Computed values

mBEEF predicts that the Ba<sub>2</sub>CdB<sub>2</sub>O<sub>6</sub>(100) surface [C2/m] (d<sub>slab</sub> = 8.5 Å) (remark: doubtful: it includes the strain energy of another functional's geometry) has a specific surface energy of 0.69 J m⁻².
PET-OMat-S (machine-learned potential) gives the InGa<sub>2</sub>As<sub>2</sub>Sb(010) surface [Cm] (d<sub>slab</sub> = 4.2 Å) a specific surface energy of 0.37 J m⁻².
HSE12 gives a (10-10) slab of scandium platinum telluride Sc<sub>6</sub>PtTe<sub>2</sub> [P-62m] (d<sub>slab</sub> = 6.7 Å) (remark: doubtful: it includes the strain energy of another functional's geometry) a specific surface energy of 0.79 J m⁻².
r²SCAN gives the (001) surface of Au3CuGa2 [Pmmn] (10.8 Å film) a specific surface energy of 0.84 J m⁻².
r²SCAN gives a (101) slab of Ti<sub>5</sub>Fe<sub>4</sub>Ga intermetallic [P4/mmm] (d<sub>slab</sub> = 5.7 Å) a specific surface energy of 2.77 J m⁻².
HSE06 gives the (100) surface of La2SnSe5 [Pbam] (8.1 Å film) (remark: doubtful: it includes the strain energy of another functional's geometry) a specific surface energy of 0.27 J m⁻².
PET-OMat-S (machine-learned potential) gives a (110) slab of Fe<sub>5</sub>CoPt<sub>4</sub> intermetallic [Pmmm] (d<sub>slab</sub> = 4.3 Å) a specific surface energy of 1.71 J m⁻².
LDA gives a (100) slab of vanadium telluride VTe<sub>4</sub> [P4/mcc] (d<sub>slab</sub> = 6.4 Å) (remark: doubtful: it includes the strain energy of another functional's geometry) a specific surface energy of 0.20 J m⁻².
PBEsol gives the (100) surface of In2AlAs2Sb [I-4m2] (6.5 Å film) a specific surface energy of 0.59 J m⁻².
HISS predicts that a (001) slab of silver zinc fluoride Ag<sub>2</sub>ZnF<sub>5</sub> [Cmcm] (d<sub>slab</sub> = 5.3 Å) (remark: doubtful: it includes the strain energy of another functional's geometry) has a specific surface energy of 0.28 J m⁻².
PBEsol predicts that the (110) surface of SrPdTe [I41md] (4.7 Å film) has a specific surface energy of 0.60 J m⁻².
rev-vdW-DF2 gives the (100) surface of LuCuAs2 [P4/nmm] (9.5 Å film) (remark: doubtful: it includes the strain energy of another functional's geometry) a specific surface energy of 1.35 J m⁻².
MS0 gives a (100) slab of tantalum iridium oxide TaIrO<sub>4</sub> [C2/m] (d<sub>slab</sub> = 5.9 Å) (remark: doubtful: it includes the strain energy of another functional's geometry) a specific surface energy of 0.99 J m⁻².
PET-OMat-S (machine-learned potential) predicts that a (110) slab of Mg<sub>5</sub>Hf<sub>3</sub> intermetallic [P4/mmm] (d<sub>slab</sub> = 8.8 Å) has a specific surface energy of 1.09 J m⁻².
SOGGA gives a (010) slab of MgPtPd<sub>4</sub> intermetallic [Cmmm] (d<sub>slab</sub> = 11.6 Å) (remark: doubtful: it includes the strain energy of another functional's geometry) a specific surface energy of 1.96 J m⁻².
SevenNet-l3i5 (machine-learned potential) predicts that the magnesium hafnate(10-11) surface [R-3] (d<sub>slab</sub> = 8.7 Å) has a specific surface energy of 1.40 J m⁻².
LDA predicts that the (110) surface of Cu2STe [I-42d] (7.7 Å film) has a specific surface energy of 0.60 J m⁻².
LDA predicts that the diindium sulfide(10-10) surface [P31m] (d<sub>slab</sub> = 22.8 Å) (remark: doubtful: it includes the strain energy of another functional's geometry) has a specific surface energy of 0.50 J m⁻².
MEAM (force field) predicts that the (111) surface of PtCu3 [Pm-3m] (6.4 Å film) has a specific surface energy of 1.39 J m⁻².
r²SCAN gives the B-type yttrium sesquioxide(001) surface (d<sub>slab</sub> = 22.5 Å) a specific surface energy of 2.45 J m⁻². Experimentally, Y2O3 (monoclinic, C2/m) has a mean surface energy of 2.78 J/m² (surface enthalpy).
r²SCAN gives the Cd<sub>2</sub>SnGeAs<sub>4</sub>(100) surface [I-42m] (d<sub>slab</sub> = 14.7 Å) a specific surface energy of 0.68 J m⁻².
SOGGA predicts that a (11-20) slab of TaNbW<sub>4</sub> intermetallic [P-3m1] (d<sub>slab</sub> = 9.0 Å) (remark: doubtful: it includes the strain energy of another functional's geometry) has a specific surface energy of 3.43 J m⁻².
mBEEF gives the Ta<sub>3</sub>AsP<sub>2</sub>(11-20) surface [P-6m2] (d<sub>slab</sub> = 9.9 Å) (remark: doubtful: it includes the strain energy of another functional's geometry) a specific surface energy of 2.35 J m⁻².
r²SCAN+rVV10 gives a (10-10) slab of HfNiAuAl intermetallic [P-3m1] (d<sub>slab</sub> = 7.3 Å) a specific surface energy of 2.48 J m⁻².
HSE06 predicts that the sodium aluminum iodide(100) surface [I-4] (d<sub>slab</sub> = 14.3 Å) has a specific surface energy of 0.02 J m⁻².
vdW-DF-C09 predicts that a (10-10) slab of ScZn<sub>2</sub> intermetallic [P6<sub>3</sub>/mmc] (d<sub>slab</sub> = 4.5 Å) (remark: doubtful: it includes the strain energy of another functional's geometry) has a specific surface energy of 1.94 J m⁻².
HSE06 gives a (11-20) slab of Mg<sub>2</sub>YPd<sub>4</sub>Al intermetallic [R-3m] (d<sub>slab</sub> = 11.3 Å) (remark: doubtful: it includes the strain energy of another functional's geometry) a specific surface energy of 1.12 J m⁻².
r²SCAN predicts that the (110) surface of Mn3Fe3Ni4 [P4/mmm] (5.2 Å film) (remark: doubtful: it includes the strain energy of another functional's geometry) has a specific surface energy of 1.48 J m⁻².
LDA predicts that a (100) slab of lead tin sulfide Pb<sub>2</sub>SnS<sub>3</sub> [Immm] (d<sub>slab</sub> = 6.2 Å) has a specific surface energy of 0.75 J m⁻².
PBEsol gives a (100) slab of NbW<sub>4</sub>Mo intermetallic [C2/m] (d<sub>slab</sub> = 15.5 Å) a specific surface energy of 3.73 J m⁻².
r²SCAN predicts that a (0001) slab of TiCo<sub>3</sub> intermetallic [P6<sub>3</sub>/mmc] (d<sub>slab</sub> = 14.4 Å) (remark: doubtful) has a specific surface energy of 2.41 J m⁻².
rMS-RPBEl predicts that a (10-10) slab of lithium barium magnesium silicide Li<sub>2</sub>BaMg<sub>2</sub>Si<sub>2</sub> [R-3m] (d<sub>slab</sub> = 5.2 Å) (remark: doubtful: it includes the strain energy of another functional's geometry) has a specific surface energy of 0.87 J m⁻².